Formula & Symmetry & Case & Method & Result \\
\hline
lanthanum nickel carbide (LaNiC$_{2}$) & Amm2, orthorhombic & - & PBE with spin-orbit coupling & average spin splitting at the Fermi level (PBE) 57 meV \\
Cd5 O7 Rb4 & C2/c, monoclinic & temperature: 300 & DFT (r2SCAN) & κ$_{L}$ along the highest-κ direction at room temperature (r2SCAN, BTE) 1.01 W m-1 K-1; isotropic average of the lattice thermal conductivity tensor at room temperature without isotopic disorder (phonon Boltzmann equation, r2SCAN meta-GGA) 0.93 W m-1 K-1; τ$_{4ph}$⁻¹/τ$_{tot}$⁻¹ for heat-carrying modes (r2SCAN-BTE, T = 300 K) 13 %; κ-weighted median phonon MFP (r2SCAN, BTE, 300 K) 6.6 nm \\
Rb1 Te2 Y1 & P6$_{3}$/mmc, hexagonal & - & hybrid DFT (HSE06) & calculated minimum vertical gap between the valence and conduction bands 2.90 eV; crystallographic density D$_{x}$ 4.75 g/cm3; decomposition energy ΔE$_{d}$ (compound minus competing phases) -117 meV atom⁻¹ \\
Sb1 Sn1 Te1 & P$\bar{3}$m1, trigonal & - & DFT (r2SCAN) & magnetic moment 0.0 Bohr magnetons per atom \\
Hf2Nb3Ag & P4/mmm & - & DFT (r2SCAN) & crystallographic density D$_{x}$ 10.71 g/cm3; atomisation energy per atom 5.83 eV atom⁻¹; density of states at the Fermi level 0.869 per eV per atom \\
Au1 K2 Nb1 O4 & Amm2, orthorhombic & - & DFT (r2SCAN) & max. thickness-shear k² 85.0 % \\
C5 Nb6 & P3$_{1}$12, trigonal & - & DFT (r2SCAN) & magnetic moment 0.0 Bohr magnetons per atom \\
Ga(NH3)H3 & Cmc21 & - & HSE06+D3 & average volume per atom 10 Å³ per atom \\
rubidium tribromide (RbBr$_{3}$) & R$\bar{3}$m, rhombohedral & - & DFT (r2SCAN) & crystallographic density D$_{x}$ 3.83 g/cm3; decomposition energy ΔE$_{d}$ (compound minus competing phases) 35 meV atom⁻¹; atomisation energy per atom 2.21 eV atom⁻¹ \\
B2 La4 N7 Y2 & C2/m, monoclinic & - & r²SCAN+rVV10 & crystallographic density D$_{x}$ 6.40 g/cm3; decomposition energy ΔE$_{d}$ (compound minus competing phases) 93 meV atom⁻¹; atomisation energy per atom 6.40 eV atom⁻¹; density of states at the Fermi level 0.08 per eV per atom \\
O4 Pt1 Ti1 & Cmmm, orthorhombic & - & DFT (r2SCAN) & magnetic moment 0.0 Bohr magnetons per atom \\
LiMgRhAl & F-43m & - & DFT (r2SCAN) & crystallographic density D$_{x}$ 4.61 g/cm3; decomposition energy ΔE$_{d}$ (compound minus competing phases) 48 meV atom⁻¹; atomisation energy per atom 3.64 eV atom⁻¹; density of states at the Fermi level 0.37 per eV per atom \\